{"formula": "corundum-type divanadium trioxide", "case": "N dopant on an O site, 1 out of 24", "xc": "r²SCAN", "lattice constant a [Å]": 4.967, "c-axis length [Å]": 14.01, "doped-site bond distance d_avg, averaged over the 4 nearest neighbours [Å]": 1.964, "lattice volume change on a per-atom basis [%]": -0.363}